Crystal & Space group & Case & Method & Remark & Result \\
\hline
CdAl$_2$SeTe$_3$ & P1, triclinic & uniaxially strained by +1.5% along [010] & GGA-PBEsol & - & strain energy E$_s$ 0.625 meV atom⁻¹; uniaxial tensile stress (negative in compression) 0.448 GPa \\
Cu$_2$CaGeTe$_4$ & I$\bar{4}$2m, tetragonal & biaxial ε$_∥$ = -2.4%, (100) plane & GGA-PBEsol & - & strain energy E$_s$ 2.971 meV atom⁻¹; mean in-plane stress σ$_∥$ (positive = tensile) -0.675 GPa \\
Al$_5$P$_2$AsSb$_2$ & R3m, rhombohedral & biaxial ε$_∥$ = -1%, (0001) plane & PET-OMat-S (machine-learned potential) & - & strain energy E$_s$ 1.986 meV atom⁻¹; mean in-plane stress σ$_∥$ (positive = tensile) -1.302 GPa \\
B$_2$NP & P$\bar{4}$m2, tetragonal & biaxial ε$_∥$ = -3%, (110) plane & GGA-PBEsol & - & strain energy E$_s$ 27.90 meV atom⁻¹; mean in-plane stress σ$_∥$ (positive = tensile) -18.16 GPa \\
Nb$_2$O$_5$ & C2/m, monoclinic & uniaxially strained by +3% along [001] & GGA-PBEsol & - & strain energy E$_s$ 0.463 meV atom⁻¹; uniaxial tensile stress (negative in compression) 0.283 GPa \\
Be2SSe & P-4m2 & -1.6% uniaxial strain along [110] & PBEsol+D3(BJ) & - & strain energy E$_s$ 1.430 meV atom⁻¹; uniaxial tensile stress (negative in compression) -1.734 GPa \\
MoO$_3$-II & - & uniaxial strain ∥ [001]: +1.5%, transverse dimensions constant & r²SCAN+rVV10 & - & strain energy E$_s$ 0.389 meV atom⁻¹; uniaxial tensile stress (negative in compression) 0.623 GPa \\
WMo$_3$Se$_4$Te$_4$ & P3m1, trigonal & strained +3.38% in shear between [1$\bar{1}$00] and [11$\bar{2}$0] & r²SCAN+D3(BJ) & - & strain energy E$_s$ 5.071 meV atom⁻¹; shear stress component 2.098 GPa \\
scrutinyite (PbO$_2$) & - & uniaxially strained by -1% along [100] & vdW-DF3-opt2 & - & strain energy E$_s$ 0.337 meV atom⁻¹; uniaxial tensile stress (negative in compression) -0.727 GPa \\
In$_3$Al$_2$P$_3$Sb$_2$ & R3m, rhombohedral & strained +0.75% in shear between [11$\bar{2}$0] and [0001] & r²SCAN & - & strain energy E$_s$ 0.129 meV atom⁻¹; shear stress component 0.205 GPa \\
cubic perovskite BaMoO3 & Pm-3m & +2.4% biaxial strain in the (001) plane & PBEsol+U & doubtful & strain energy E$_s$ 13.24 meV atom⁻¹ \\
SnSTe & I2$_1$2$_1$2$_1$, orthorhombic & uniaxially strained by -2% along [100] & r²SCAN & - & strain energy E$_s$ 0.776 meV atom⁻¹; uniaxial tensile stress (negative in compression) -0.349 GPa \\